tetragonal CuAu2BiSe4 (No. 121) by GGA-PBEsol → elastic Debye temperature 127.9 K